Simulation summary

r²SCAN+SOC gives CsBiCr$_{2}$O$_{8}$ (P-3, no. 147) a r2SCAN-calculated gap including spin-orbit effects of 2.24 eV.